First-principles data

| compound | space group | case | theory | calculated widest gap near the Fermi level [eV] | calculated gap between filled and empty levels [eV] | net spin moment of the cell [μB] | largest spin moment on one atom [μB] |
|---|---|---|---|---|---|---|---|
| LaRb3Cl6 | R-3, No. 148 | sulfur atom occupying a chlorine lattice site (S_Cl), site fraction 1/18 | DFT-HSE06 | 3.051 | 1.982 | 1 | 0.786 |